Formula  Symmetry  Case  Method  Remark  Result
Sr2CN2F2  P-3m1, no. 164  +1% [1-100] uniaxial strain  HSE06 hybrid DFT  -  lattice parameter along the a axis 4.071 Å; lattice constant c 8.337 Å; ρ 3.537 g/cm³; mean nearest-neighbour distance 1.956 Å; smallest first-neighbour distance of strontium 2.504 Å; maximum distance from Sr to its first-shell neighbors 2.661 Å
BaMn2SbAs  I4mm, no. 107  -  r2SCAN meta-GGA  not the ground state; doubtful: it relaxed to a cell whose proportions differ from the given one's by over 8%  c13 27.36 GPa; c33 50.39 GPa; c44 19.08 GPa; maximum site-projected spin moment 4.313 Bohr magnetons; ν_H 0.269; polycrystalline P-wave velocity 3.473 km s⁻¹
Mg5CdZn2O8  P4/mmm  -  DFT (PBEsol)  -  m_h* (harmonic average over directions) 0.617 mₑ; Voigt–Reuss–Hill shear modulus 90.14 GPa; Young's modulus (Voigt–Reuss–Hill average) 227.7 GPa; c11 293.4 GPa; c12 82.14 GPa
lithium azide  C2/m, no. 12  -  PET-OMAD-S (machine-learned potential)  -  atomic volume 10.6 A^3/atom
MnCu  P4/mmm, no. 123  in the unit cell of MnPd  LAK  -  near-Fermi-level density of states (DOS, window half-width ≈ 0.4 eV) 0.465 states/eV per atom; maximum site-projected spin moment 4.127 Bohr magnetons
Li2TlAsI6  R-3  -  optB88-vdW  -  atomic volume 37.7 A^3/atom
CsRhF6  R-3  -  SevenNet-0 (machine-learned potential)  -  c44 4.12 GPa; ν_H 0.303; polycrystalline P-wave velocity 2.216 km s⁻¹; speed of sound (shear waves, polycrystal) 1.177 km s⁻¹; elastic Debye temperature θ_D 147.3 K
V3Cr5  P4/mmm  -  WC  -  near-Fermi-level density of states (DOS, window half-width ≈ 0.2 eV) 0.620 states/eV per atom
NaK3ZrSe4  P-43m, no. 215  -  r2SCAN meta-GGA  -  formation energy -1.25 eV per atom
MgCdSe2  R3m, no. 160  -  DFT (PBEsol)  -  relative total energy (P-4m2 phase taken as zero) 0.44 meV/atom
Ag2MnZrSe4  Fmm2, no. 42  -  DFT (PBEsol)  -  polycrystalline P-wave velocity 3.442 km s⁻¹; speed of sound (shear waves, polycrystal) 1.117 km s⁻¹; elastic Debye temperature θ_D 128.2 K
B20 ruthenium monosilicide  -  (111)-plane biaxial strain: -2%  DFT (PBEsol)  -  lowest q = 0 optical phonon frequency ν_opt (minus sign if imaginary) 166.7 cm-1
SnPd2Cu  Fm-3m  -  DFT (PBEsol)  -  near-Fermi-level density of states (DOS, window half-width ≈ 0.2 eV) 0.383 states/eV per atom; mean magnitude of the group velocity on the Fermi surface 9.153 10⁵ m/s
rhombohedral perovskite lanthanum aluminate  -  (0001) biaxial strain, ε_∥ = -4.5%, ε_⊥ = 0  PBEsol+D3(BJ)  -  energy difference ΔE with respect to the unstrained lattice 77.41 meV/atom; mean in-plane stress (negative in compression) -29.45 GPa
RuMo3C2N2  P-3m1, no. 164  -  DFT (PBEsol)  -  lowest q = 0 optical phonon frequency ν_opt (minus sign if imaginary) 122.7 cm-1
NbMo2C2  R-3m, no. 166  -  r2SCAN+SOC  -  formation energy -0.32 eV per atom